DFT results

With GGA-PBEsol, we obtain for polar orthorhombic Hf₀.₅Zr₀.₅O₂ whose cation sites are 6.25% Gd and 3.12% Si, with 1.56% of the O sites vacant to compensate (zero stress, single Zr₁₅Hf₁₄Gd₂SiO₆₃ SQS cell, homogeneous polarization switching with polar and spacer layers interchanged) (remark: not checked against measurements; includes an atom's hop to another site) a switching barrier of 30.2 meV per formula unit, an energy of the reversed state relative to the start, with the dopants left in place of 19.4 meV per formula unit and a spontaneous polarization (half the charge switched along c) of 43.7 μC/cm². Calculations on ferroelectric orthorhombic (Pca2_1) ZrO₂ with 3.12% uncompensated oxygen vacancies (per O site) (Zr₃₂O₆₂ cell at zero stress, coherent polarization reversal along the Pbcm pathway, O ions moving across the cation planes) with GGA-PBEsol (remark: not checked against measurements) yield a switching barrier of 112.8 meV per formula unit, an energy of the reversed state relative to the start, with the dopants left in place of 2.4 meV per formula unit and a spontaneous polarization (half the charge switched along c) of 64.1 μC/cm². Calculations on polar orthorhombic (Pca21) ZrO₂ with Ba on 3.12% of the cation sites and compensating vacancies on 1.56% of the O sites (biaxially strained (0%) (111) film, single Zr₃₁BaO₆₃ SQS, coherent polarization reversal, O-crossing path through Pbcm (cation planes traversed)) with HSE06 on r2SCAN+rVV10 geometries (remark: not checked against measurements) yield a switching barrier of 155.2 meV per formula unit. Calculations on wurtzite AlN with Gd on 8.33% of the cation sites ((0001) film at 0% biaxial strain, one quasi-random Al44Gd4N48 cell, lowest unconstrained path found for polarization reversal in 48 formula units) with r²SCAN (remark: not checked against measurements) yield a switching barrier of 68.4 meV per formula unit. With r²SCAN, we obtain for wurtzite-type ZnO with magnesium on 25% of the cation sites, filling adjoining basal planes sequentially (unstressed, Zn₃₆Mg₁₂O₄₈ simulation cell, polarization switching of 48 f.u. along the lowest unconstrained path identified) (remark: not checked against measurements) a switching barrier of 57.6 meV per formula unit. With LDA, we obtain for polar orthorhombic ZrO₂ whose cation sites are 3.12% Al and 3.12% Gd, with 1.56% of the O sites vacant to compensate (unstressed, one Zr₃₀AlGdO₆₃ SQS, uniform polarization inversion, SA-type oxygen displacement across the cation planes, Pbcm structure on the path) (remark: not checked against measurements) a switching barrier of 113.9 meV per formula unit, an energy of the reversed state relative to the start, with the dopants left in place of -0.2 meV per formula unit and a spontaneous polarization (half the charge switched along c) of 69.3 μC/cm². With GGA-PBEsol, we obtain for wurtzite Al₀.₈₃Sc₀.₁₇N alloyed with La at 8.33% of the cation sites (fully relaxed, one Al₃₆Sc₈La₄N₄₈ SQS, lowest unconstrained polarization switching pathway found for 48 f.u.) (remark: not checked against measurements) a switching barrier of 55.8 meV per formula unit. Calculations on HfO₂:(Lu,Nb) in the polar Pca2₁ phase, on 3.12% and 3.12% of cation sites respectively (zero stress, single Hf₃₀LuNbO₆₄ SQS cell, homogeneous polarization switching with polar and spacer layers interchanged) with r²SCAN (remark: not checked against measurements; another path to the same state is lower) yield a switching barrier of 60.4 meV per formula unit. With r²SCAN, we obtain for polar orthorhombic (Pca21) Hf0.5Zr0.5O2 with Sc on 6.25% of the cation sites and compensating vacancies on 1.56% of the O sites (stress-free, one quasi-random Hf15Zr15Sc2O63 cell, uniform polarization reversal with oxygen crossing the cation planes, through Pbcm) (remark: not checked against measurements) a switching barrier of 159.9 meV per formula unit, an energy of the reversed state relative to the start, with the dopants left in place of 2.6 meV per formula unit and a spontaneous polarization (half the charge switched along c) of 67.9 μC/cm². With r2SCAN+rVV10, we obtain for polar orthorhombic (Pca21) HfO2 with Ba on 3.12% of the cation sites and compensating vacancies on 1.56% of the O sites ((111) film at -2% biaxial strain, one quasi-random Hf31BaO63 cell, lowest unconstrained path found for polarization reversal in 32 formula units) (remark: not checked against measurements) a switching barrier of 29.5 meV per formula unit. Calculations on HfO₂ (Pca2₁) doped with Ti at 6.25% of the cation sublattice (zero stress, single Hf₃₀Ti₂O₆₄ SQS cell, homogeneous polarization switching with polar and spacer layers interchanged) with LDA (remark: not checked against measurements) yield a switching barrier of 113.5 meV per formula unit, an energy of the reversed state relative to the start, with the dopants left in place of 0.0 meV per formula unit and a spontaneous polarization (half the charge switched along c) of 57.5 μC/cm². With HSE06 on r2SCAN+rVV10 geometries, we obtain for wurtzite AlN with Ca on 4.17% of the cation sites and O on 4.17% of the anion sites (fully relaxed, one Al₄₆Ca₂N₄₆O₂ SQS, lowest unconstrained polarization switching pathway found for 48 f.u.) (remark: not checked against measurements) a switching barrier of 79.8 meV per formula unit.